| crystal | case | method | result |
|---|---|---|---|
| reaction MoCp(CO)(NO)* → MoCp(CO)* + NO* on Mo(321) | - | rev-vdW-DF2 | magnitude of the transition state's imaginary frequency (rigid slab) 59 cm-1; net Bader charge on the adsorbate in the transition state -2.31 e |
| reaction Rh(EtCp)(cod)* → Rh(cyclo[CH2CH2CHCHCH2CHCHCH])(EtCp)* + H* on Rh(211) | cod: 1,5-cyclooctadiene | rev-vdW-DF2 | magnitude of the transition state's imaginary frequency (rigid slab) 921 cm-1; net Bader charge on the adsorbate in the transition state -0.20 e; zero-point correction to the forward barrier -0.15 eV |